First-principles data

Task: estimate the DFT (r2SCAN) result for Ti$_{6}$VRh$_{5}$ in Immm.
Answer: real permittivity ε′ at 633 nm -8.7 and imaginary permittivity ε″ at 633 nm 26

Task: estimate the r²SCAN shifted to the HSE06 gap + SOC result for Na$_{2}$Mg$_{2}$BiP in P4mm.
Answer: refractive index n (λ → ∞) 2.95, electronic dielectric constant 8.69, n(589 nm) 3.45, birefringence in the long-wavelength limit 0.085, 589 nm birefringence 0.200 and direct optical absorption onset E$_{onset}$ at 1 μm⁻¹ 1.15 eV